Simulation summary

PBE+U predicts that Cu3V2CoO6 [C2] has a net magnetic moment of 0.50 μB per atom.
GGA-PBE predicts that CoCuAl [Fmmm] has a net magnetic moment of 0.40 μB per atom.
DFT-LDA gives ThNi2 [Fd-3m] (in the unit cell of ThIr2) a net magnetic moment of 0.00 μB per atom.
DFT-LDA gives W2Ni3Co3 [Amm2] (in the unit cell of W2Rh3Co3) a net magnetic moment of 0.00 μB per atom.